We ran r²SCAN on Sr₂NiZnGa₂ in Ibam and found that its permittivity at 633 nm (ε1) is -6.0 and its permittivity at 633 nm (ε2) is 15. We ran r2SCAN+U on TiV₃O₈ in P1 and found that its elastic constant (C24) is -3.5 GPa, its elastic constant (C25) is 6.0 GPa, its elastic constant (C26) is 23.1 GPa, its elastic constant (C34) is -8.6 GPa, its elastic constant (C35) is -8.3 GPa and its elastic constant (C36) is 6.4 GPa.